At the LAK on r2SCAN geometries level, a Ga atom (bonded to 4 O; to 5 O without the defect; 3.55 Å from the defect) at an O vacancy holding one H (charge -1; as H on metal; the missing O was bonded to 2 Ga and 1 Zn; nearest metals Zn at 1.6 Å, Ga at 1.8 Å, Ga at 1.9 Å, Zn at 3.2 Å and In at 3.3 Å) in am-InGaZnO₄ (remark: such values missed their lab check; a learned potential made the glass; it may ionize in a larger cell; metals trap two of the electrons, and in HSE06 such forms are almost never as stable as charge +1) shows a ⁷¹Ga C_Q of 24.6 MHz.
According to HSE06 ΔSCF on r2SCAN+rVV10 geometries, a Hf atom (in C7H12HfN; bonded to H, N and 5 C, and to O of the surface) of the adsorbed product of the step O-Hf(C5H5)(NMe2)2* + H2 → O-HfH(C5H5)(NMe2)* + HNMe2 (earlier: HfCp(NMe2)3 binds at O-H and loses NMe2 as HNMe2) on α-cristobalite SiO2(101) with 4.9 single silanols per nm² (coverage 0.61 per nm²) (remark: not checked against measurements; the product may have lower forms; less sure for a transition metal in a compound) has a shift in Hf 4f7/2 binding energy from that of Hf bound to 3 N and 5 C in tris(dimethylamido)cyclopentadienylhafnium vapour of 1.08 eV.